Task: estimate the DFT-r2SCAN result for hexagonal La-Cu-Sn compound LaCuSn (space group No. 194).
Answer: current spin polarization P (majority minus minority) 0.00 %, smallest unscreened plasma frequency for any polarisation direction 1.29 eV, largest principal plasma frequency 2.30 eV, electron mean free path–resistivity product λρ_0 63.8 10⁻¹⁶ Ω m², product of bulk resistivity and mean free path along the most favourable axis 50.2 10⁻¹⁶ Ω m² and ρλ along the worst axis 139.0 10⁻¹⁶ Ω m²